First-principles data

| Formula | Space group | System | Functional | Result |
|---|---|---|---|---|
| PtP | R-3m | (0001) plane strained biaxially by -3% | SCAN | electronic density of states near the Fermi level (within about 0.2 eV) 0.504 states/eV per atom; mean carrier speed at the Fermi energy 6.028 10⁵ m/s |
| SrMoAsO2 | P4/mmm | - | DFT (r2SCAN) | electronic density of states near the Fermi level (within about 0.2 eV) 0.344 states/eV per atom |
| V4Co5Bi5 | I-4 | - | DFT (r2SCAN) | E_form 0.13 eV atom⁻¹ |
| TiMoFe | Imma | - | DFT-PBEsol | mass density 7.830 g/cm³; mean nearest-neighbour distance 2.554 Å; unit-cell edge length a 5.006 Å; b-axis lattice constant 5.052 Å; cell length c 6.697 Å; mean bond length between the Ti site and its 16 nearest neighbours 2.924 Å |